Crystal  Space group  System  Functional  Remark  Result
non-crystalline In-Ga oxide of metal composition In:Ga = 1:2  -  In atom (with a share of the trapped electrons; neighbours O at 2.09, 2.12, 2.25 and 2.30 Å; nearest metal In at 2.82 Å; 2.74 Å from the defect) at interstitial H (charge -1; as a hydroxyl; nearest metals Ga at 2.5 Å, Ga at 2.6 Å, In at 2.7 Å, In at 3.2 Å and Ga at 3.2 Å)  r2SCAN ΔSCF  not checked against measurements; a learned potential made the glass; metals trap two of the electrons, and in HSE06 such forms are almost never as stable as charge +1; without the cell's charged background, about 0.2 eV higher per unit of positive charge  core-level In 3d binding-energy shift (relative to its element's mean in the defect-free film) -0.57 eV
a parallel bilayer of GaSe with its upper layer shifted 1/6 of the cell's long diagonal from AbbA AbbA stacking  -  under a vertical pressure of 4 GPa, sites lettered from the bottom, anions in capitals, AbbA BccB is at 1/3  r2SCAN+rVV10  not checked against measurements  energy (enthalpy) relative to AbbA BccB stacking 145.40 meV per unit cell; interlayer spacing between the facing atomic planes 3.157 Å; electrostatic potential step (vacuum above minus below) -8.7 mV
orthorhombic ZrSi2 (zirconium disilicide)  Cmcm  osmium diffusing by the vacancy mechanism, on Zr's site, paired with a vacancy of Zr, axes c < a < b, rich limits set by the pure elements or spontaneous vacancies, ignoring other compounds  RPBE on r2SCAN geometries  the same calculation in r2SCAN missed its lab check; an upper bound; diffusion in real samples may be far faster  activation energy of diffusion with equilibrium vacancies (Zr-rich) 6.32 eV; activation energy of diffusion with equilibrium vacancies (Si-rich) 4.66 eV
unpassivated (110) face of rutile-structured TiO2  -  ordered monolayer of the carboxylic acid C9H18O2 (R-COOH → RCOO* + H*, R = octyl, H* on a surface anion)  rev-vdW-DF2  not checked against measurements; sensitive to the slab's thickness; a small difference, which magnifies errors; at one density or more, not every molecule is bonded to the surface; at one density or more, protons moved, so the layer isn't quite the equation's product  reaction energy per added molecule (on going from 3.49 to 5.23 per nm², negative if favourable) -1.4 eV
isolated Ni adatom on Ag(111) under 3% biaxial compressive strain  -  -  RPBE  not checked against measurements  hopping diffusion barrier in the easiest direction 0.034 eV
BN  F-43m  Co on B's site, charge 0, spin 1, about Cs symmetry, nucleus: N with 3 B at 1.51 to 1.53 Å and 1 Co at 1.79 Å, 1.79 Å from the atom with the most spin  HSE06 hybrid DFT  -  net p spin on the atom (in its PAW sphere) 0.064 electrons
O_i near the SiO2/4H-SiC interface on the polar c-plane faces  -  2.2 Å into the 4H-SiC from interface 2, the C face, (000-1), of 4H-SiC against SiO2, bonded to 3 Si at charge +2, bonded to 1 C + 2 Si at charge -2  HISS  one site in one model; includes a wider rearrangement of the stack; involves a charge that breaks a bond of the interface's own; the defect moves or rebonds away from this site; its depth differs with its charge; the same calculation in HSE06 missed its lab check  effective correlation energy U (charge +1) 0.94 eV; effective correlation energy U (charge 0) 1.27 eV
non-crystalline In-Zn oxide of metal composition In:Zn = 5:1  -  O atom (bonded to 3 In; 3.18 Å from the defect) at interstitial H (charge +1; as a hydroxyl; nearest metals In at 2.6 Å, In at 2.8 Å, In at 2.9 Å, In at 2.9 Å and In at 3.1 Å)  r2SCAN meta-GGA  such values missed their lab check; a learned potential made the glass  quadrupole coupling C_Q of ¹⁷O 4.95 MHz; field-gradient asymmetry η 0.50
ordered Hf0.5Zr0.5O2  Pc  defect pair of a titanium atom occupying a hafnium lattice site and an yttrium atom occupying a hafnium lattice site, polar orthorhombic phase, Hf and Zr in alternate (001) planes, charge 0, spin 1/2, about C1 symmetry, nucleus: Hf with 7 O at 2.09 to 2.21 Å, 2.13 Å from the atom with the most spin  r2SCAN on HSE06 geometries  hardly checked against measurements for such a metal; a lower, rearranged state exists; the isotropic part lacks core polarization  isotropic ¹⁷⁷Hf hyperfine coupling a -17.4 MHz; axial ¹⁷⁷Hf hyperfine coupling b (A∥ = a + 2b) -0.47 MHz
atomic N adsorbed on a free monolayer of MoSe2  -  coverage 0.66 per nm², reacted: SeN (with Se from the surface, on Mo)  HSE06-D3//r2SCAN+rVV10  not checked against measurements; other products may be lower  reactive adsorption energy from the gas (negative if exothermic) -2.48 eV
bare Ir(111) surface  -  ordered monolayer of the carboxylic acid C7H5F9O2 (R-COOH → RCOO* + ½ H2, R = 1H,1H,2H,2H-perfluorohexyl), 3.14 molecules per nm², 2 per cell  optB88-vdW on rev-vdW-DF2 geometries  this kind of calculation missed its lab check; such changes were mostly too negative; noisy by about 0.05 eV  change in work function on coating 0.11 eV
hexagonal gallium mononitride  -  defect pair of an aluminum atom occupying a gallium lattice site and a manganese atom occupying a gallium lattice site, charge +1, spin 3/2, about C1 symmetry, nucleus: Ga with 4 N at 1.94 to 2.00 Å, 3.2 Å from the atom with the most spin  HSE06 hybrid DFT  -  quadrupole coupling eQVzz/h of ⁶⁹Ga 16.7 MHz; field-gradient asymmetry η 0.27; net spin on the atom (in its Voronoi cell) 0.010 electrons; net s spin on the atom (in its PAW sphere) 0.004 electrons; net p spin on the atom (in its PAW sphere) 0.007 electrons